Simulation summary

| Formula | Symmetry | Case | Functional | Result |
|---|---|---|---|---|
| Mo2Si3C5 | R3m | +1% biaxial strain in the (0001) plane | GGA-PBEsol | lowest optical phonon at the zone centre (negative if imaginary) 72.13 cm⁻¹ |
| Pb2Fe2OS2F2 | I4/mmm, No. 139 | -3% biaxial strain in (001), no Poisson relaxation | GGA-PBEsol | lowest optical phonon at the zone centre (negative if imaginary) 52.32 cm⁻¹ |
| HfSnO4 | Cmmm, No. 65 | - | r²SCAN | lowest optical phonon at the zone centre (negative if imaginary) 123.0 cm⁻¹; mean lattice thermal conductivity at 300 K 34.71 W/(m K); mean lattice thermal conductivity at 300 K with a single isotope of each element 35.41 W/(m K) |
| In2Se | C2/m, No. 12 | lattice fixed to that of In2Te | GGA-PBEsol | lowest optical phonon at the zone centre (negative if imaginary) 27.41 cm⁻¹ |